Simulation summary

According to LAK, ZrSnSe₄ [Cmmm, orthorhombic] (at p = 1.5 GPa) has a density of states within about 0.2 eV of the Fermi energy of 0.106 states/eV per atom. At the PET-MAD-S 1.6 (machine-learned potential) level, ScGa₂AlS₆ [R3, rhombohedral] shows a G_H of 35.28 GPa, a polycrystalline Young's modulus (Hill) of 93.91 GPa, a C11 of 149.4 GPa, a C12 of 74.28 GPa, a C13 of 59.22 GPa and a C33 of 149.4 GPa. At the DFT (PBEsol) level, In₅AlP₃As₃ [P3m1, trigonal] shows an orientationally averaged effective hole mass (harmonic average) of 0.075 mₑ, a G_H of 31.37 GPa, a polycrystalline Young's modulus (Hill) of 80.84 GPa, a C11 of 112.2 GPa and a C12 of 42.83 GPa. At the DFT (PBE) level, cubic cesium lead tribromide [Pm3̄m, cubic] (sheared by +1.8% between the [110] and [001] axes) shows an E_strained − E_unstrained of 0.150 meV atom⁻¹ and a shear stress of 0.079 GPa. At the DFT (PBEsol) level, Au₂CdMnCl₆ [R3, rhombohedral] (remark: doubtful) shows a mean nearest-neighbour distance of 2.471 Å and a c of 18.28 Å. According to DFT (PBE), TiTa₂NbC₄ [P2/m, monoclinic] (-1.6% [010] uniaxial strain) has a first-shell C bond distance (max.) of 2.242 Å and an average lateral strain of 0.359 %. At the LAK level, GeTiO₃ [Pm3̄m, cubic] shows a G_H of 90.71 GPa, a polycrystalline Young's modulus (Hill) of 234.2 GPa, a C11 of 321.8 GPa, a C12 of 119.5 GPa and a C44 of 84.35 GPa. At the DFT-LDA level, Ge₂Si [Imm2, orthorhombic] (at p = 2 GPa) shows an orientationally averaged effective hole mass (harmonic average) of 0.142 mₑ.